Calculated properties

Formula  System  Functional  Remark  Result
Se vacancy near the interface of amorphous HfO2 on monolayer WSe2  1.6 Å deep in single-layer WSe2 (interface 1), W-coordinated site, CN = 3  HSE06+D3(BJ)  one site in one model  net spin magnetic moment in charge state 0 0.00 Bohr magnetons; minimum W–W distance across the vacancy (q = 0) 3.09 angstrom
V_N near the interface of SiO2 and Si3N4, with SiO2 on top  3-coordinated site (all Si) in amorphous Si3N4, 3.1 Å away from interface 1  HSE06  one site in one model  net spin magnetic moment in charge state -3 0.00 Bohr magnetons; minimum Si–Si distance across the vacancy (q = -3) 3.05 angstrom
adsorbed sulfur atom on freestanding single-layer WS2 (2H phase) under a biaxial tensile strain of 2%  -  HSE06  such sites, shapes and spins missed their lab check  N_↑ − N_↓ (q = 0) 0.0 Bohr magnetons
threefold-coordinated As with a dangling bond (bonded to one Al, one Ga and one In) near the interface of Al2O3 on As-terminated (001) In0.5Ga0.5As  d = 1.1 Å into In0.5Ga0.5As, interface 1: upper As-term. In0.5Ga0.5As(001)/Al2O3  HSE06  one site in one model  net spin magnetic moment in charge state +1 0.00 Bohr magnetons; distance from the As atom to its nearest bonded neighbor, Al, in the +1 charge state 2.502 angstrom; atomic charge of As in the intrinsic atomic orbital basis, charge state +1 -0.10 e
single Cl atom on freestanding graphene with one C monovacancy  at the point of landing  RPBE-D3(0) on r2SCAN+rVV10 geometries  -  net spin magnetisation 0.02 Bohr magnetons
oxygen interstitial close to the amorphous HfO2/amorphous SiO2 interface  1.8 Å into the amorphous HfO2 from interface 2, bonded to 4 Hf at charge +2, bonded to 2 Hf + 1 Si at charge -2  HSE06  one site in one model; the defect moves or rebonds away from this site  net spin magnetic moment in charge state +1 1 Bohr magnetons; distance from the O atom to its nearest bonded neighbor, Hf, in the +1 charge state 2.119 angstrom; atomic charge of O in the intrinsic atomic orbital basis, charge state +1 -0.85 e; highest Hirshfeld atomic spin density, on O, q = +1 0.52 Bohr magnetons
O vacancy with 2 added F atoms near the amorphous SiO2/amorphous InGaZnO4 interface  within non-crystalline SiO2, 0.3 Å from interface no. 1  HSE06  one site in one model  net spin magnetic moment in charge state 0 0.00 Bohr magnetons
substitutional P on a threefold-coordinated Si site with three C neighbors near the 4H-SiC/SiO2 interface (polar faces)  interface 1 (SiO2 on the silicon face, (0001), of 4H-SiC), 0.8 Å into the 4H-SiC  HSE06  one site in one model  net spin magnetic moment in charge state +1 1 Bohr magnetons; distance from the P atom to its nearest bonded neighbor, C, in the +1 charge state 1.804 angstrom; atomic charge of P in the intrinsic atomic orbital basis, charge state +1 0.97 e; highest Hirshfeld atomic spin density, on P, q = +1 0.51 Bohr magnetons
single Ne atom interacting with a perfect free-standing monolayer of 1H-WSe2  saddle-point configuration for penetration  r2SCAN+rVV10  -  net spin magnetisation 0.00 Bohr magnetons
Si dangling bond (backed by two Si and one O) with B in place of the Si near the interface of Al2O3 on Si(001)  at a depth of 0.6 Å in Si, measured from interface 2 between its lower (001) face and Al2O3  HSE06  one site in one model  net spin magnetic moment in charge state -1 1 Bohr magnetons; distance from the B atom to its nearest bonded neighbor, O, in the -1 charge state 1.531 angstrom; atomic charge of B in the intrinsic atomic orbital basis, charge state -1 -0.31 e; highest Hirshfeld atomic spin density, on B, q = -1 0.41 Bohr magnetons
an O vacancy with added 2 H near the interface of amorphous Al2O3 on amorphous InGaZnO4  0.7 Å into the amorphous InGaZnO4 from interface 2  HSE06  one site in one model; the passivant doesn't stay bonded at the defect; its depth differs with its charge  net spin magnetic moment in charge state +4 0.00 Bohr magnetons
near-interface interstitial H atom in the Al2O3-on-GaN(0001) stack  Ga-face (0001) GaN/amorphous Al2O3 interface 1, 3.7 Å on the a-Al2O3 side, bonded to 1 O in charge state +1, to 2 Al in charge state -1  HSE06  one site in one model  net spin magnetic moment in charge state 0 1 Bohr magnetons; distance from the H atom to its nearest bonded neighbor, Al, in the 0 charge state 1.934 angstrom; atomic charge of H in the intrinsic atomic orbital basis, charge state 0 0.01 e; highest Hirshfeld atomic spin density, on H, q = 0 0.30 Bohr magnetons
O vacancy with added F near the interface of orthorhombic Hf0.5Zr0.5O2(100) on amorphous SiO2  depth into orthorhombic Hf0.5Zr0.5O2 from interface 1: 0.3 Å  HSE06  one site in one model  net spin magnetic moment in charge state -1 0.00 Bohr magnetons; distance from the F atom to its nearest bonded neighbor, Si, in the -1 charge state 1.647 angstrom; atomic charge of F in the intrinsic atomic orbital basis, charge state -1 -0.48 e
V on Mo (substitutional) in a freestanding 2H-MoS2 monolayer  -  HSE06  such sites, shapes and spins missed their lab check  N_↑ − N_↓ (q = -1) 0.0 Bohr magnetons; shortest V–S interatomic distance at charge -1 2.33 angstrom; atomic charge of V by Bader partitioning, total charge -1 1.47 e
Cl at the S site of monolayer PdS2 in the pentagonal phase (free-standing)  -  HSE06  such sites, shapes and spins missed their lab check  N_↑ − N_↓ (q = -1) 0.0 Bohr magnetons; shortest Cl–Pd interatomic distance at charge -1 2.38 angstrom; atomic charge of Cl by Bader partitioning, total charge -1 -0.45 e
substitutional V on the Mo site next to a vacancy of Se in a freestanding 2H-MoSe2 monolayer  -  HSE06  may be a broken-symmetry spin state; such sites, shapes and spins missed their lab check  N_↑ − N_↓ (q = -2) 1 Bohr magnetons
a Ga dangling bond (backed by three N) with added H near the interface of SiO2 on the polar faces of Al0.25Ga0.75N  0.5 Å into the Al0.25Ga0.75N from interface 1, the metal face, (0001), of Al0.25Ga0.75N against SiO2  HSE06  one site in one model; the passivant doesn't stay bonded at the defect; the defect moves or rebonds away from this site  net spin magnetic moment in charge state +2 0.00 Bohr magnetons
single Si vacancy in the near-interface region of SiO2 on (110)-oriented Si  8.6 Å deep on the Si side of interface 1, 4 Si bonds at the site  HSE06  one site in one model  net spin magnetic moment in charge state +1 1 Bohr magnetons; minimum Si–Si distance across the vacancy (q = +1) 3.05 angstrom; highest Hirshfeld atomic spin density, on Si, q = +1 0.44 Bohr magnetons
a Ge dangling bond (backed by two Si and one Ge) near the interface of SiO2 on relaxed Si0.75Ge0.25(001)  1.4 Å into the Si0.75Ge0.25 from interface 1  HSE06  one site in one model  net spin magnetic moment in charge state +1 0.00 Bohr magnetons; distance from the Ge atom to its nearest bonded neighbor, Si, in the +1 charge state 2.339 angstrom; atomic charge of Ge in the intrinsic atomic orbital basis, charge state +1 0.22 e
a Si dangling bond (backed by three Si) with added H near the interface of HfO2/SiO2 on Si(001) (model 2)  0.8 Å into the Si from interface 1, the upper (001) face of Si against SiO2  HSE06  one site in one model  net spin magnetic moment in charge state 0 0.00 Bohr magnetons
V_O near the interface of amorphous HfO2 deposited on monolayer MoS2  3-coordinated site (all Hf) in amorphous HfO2, 4.2 Å away from interface 1  HSE06+D3(BJ)  one site in one model  net spin magnetic moment in charge state +2 0.00 Bohr magnetons; minimum Hf–Hf distance across the vacancy (q = +2) 3.59 angstrom
oxygen interstitial close to the amorphous HfO2/amorphous In3GaZn2O8 interface  in amorphous HfO2, 2.8 Å away from interface 1, relaxed coordination 3 × Hf + 1 × O in charge state +2 and 3 × Hf in charge state -2  HSE06  one site in one model; the defect moves or rebonds away from this site  net spin magnetic moment in charge state 0 0.00 Bohr magnetons; distance from the O atom to its nearest bonded neighbor, Hf, in the 0 charge state 2.135 angstrom; atomic charge of O in the intrinsic atomic orbital basis, charge state 0 -0.83 e
SiO2/GaN(1-100) interface with a nearby oxygen vacancy  2-coordinated site (all Si) in amorphous SiO2, 3.5 Å away from interface 2  HSE06  one site in one model  net spin magnetic moment in charge state +1 1 Bohr magnetons; minimum Si–Si distance across the vacancy (q = +1) 4.02 angstrom; highest Hirshfeld atomic spin density, on Si, q = +1 0.69 Bohr magnetons
an O vacancy near the interface of amorphous HfO2 on amorphous InGaZnO4  5.1 Å into the amorphous InGaZnO4 from interface 1, at a site bonded to 2 Ga + 1 In + 1 Zn  HSE06  one site in one model  net spin magnetic moment in charge state 0 0.00 Bohr magnetons; shortest distance between neighbouring atoms across the vacancy, Ga-Zn, charge state 0 2.51 angstrom